Compound, Space group, Theory, Surface energy per unit area [J/m²]
Cs6HgO2(10-10) slab, P-31m, r2SCAN+rVV10, 0.18